Calculated properties

Within HSE06, Li4RaSb2 [R-3m] ((0001) biaxial strain, ε_∥ = +1%, ε_⊥ = 0) is found to have an average nearest-neighbor distance ⟨d_NN⟩ of 2.940 Å, a d_min(Sb–first shell) of 2.810 Å and a d_max from Sb to its first coordination shell of 3.060 Å.
CaAl2SnO6 [R3] was studied in SevenNet-0 (machine-learned potential), where its lowest optical phonon frequency at Γ (imaginary shown as negative) equals 172.4 cm⁻¹.
Within PBEsol, CaCuO2 [P4/mmm] is found to have a mean atomic volume of 11.5 Å^3/atom.
SrRhGe2Si [I4mm] was studied in r2SCAN, where its calculated bandgap energy equals 0.00 eV.
Ga2AlInAs3Sb [Cm] (+2% biaxial strain in the (100) plane) was studied in HSEsol+SOC, where its calculated bandgap energy equals 0.65 eV.
Within PET-OMAD-S (machine-learned potential), LiSrP [Cmcm] is found to have a compression modulus of 45 GPa.
Pb7Sn3 [C2/m] (-1% (001) biaxial strain) was studied in PBEsol, where its mean density of states in a window of roughly ±0.2 eV centred on E_F equals 0.504 states/eV per atom, its E_strained − E_unstrained equals 1.491 meV per atom and its average in-plane stress (tensile positive) equals -0.756 GPa.
Ta2SiC [R-3m] was studied in LDA, where its mean density of states in a window of roughly ±0.2 eV centred on E_F equals 0.631 states/eV per atom and its mean Fermi velocity ⟨v_F⟩ equals 5.291 10⁵ m/s.